When Ge₇N₈ in Cm is calculated with r²SCAN+rVV10, the V/N is 13.4 Å³/atom.